Crystal & System & Functional & Remark & Initial-state contribution to the O 1s binding energy shift from the average over O atoms in the defect-free film [eV] & O 1s binding energy shift in the initial-state approximation, relative to the same atom without the defect [eV] \\
\hline
InGaZnO$_4$ in a low-density amorphous state at 5.53 g/cm³ & O atom (bonded to 2 In, 1 Ga and 1 Zn; 3.77 Å from the defect) at interstitial H (charge +1; as a hydroxyl; nearest metals Zn at 2.5 Å, Zn at 2.5 Å, In at 2.8 Å, Zn at 3.4 Å and In at 3.5 Å) & r2SCAN & not checked against measurements; a learned potential made the glass; without the cell's charged background, about 0.2 eV higher per unit of positive charge; with the core hole its sign may differ & -0.33 & 0.18 \\